Simulation summary

Task: estimate the DFT-r2SCAN result for MnFe₁₄Ga (space group No. 65).
Answer: max. atomic moment 3.17 Bohr magnetons, volume magnetization μ0M 2.41 T, magnitude of the spin polarisation of the Fermi-level density of states 54 % and energetic preference for ferromagnetism over the lowest-lying alternative ordering 10 meV per magnetic atom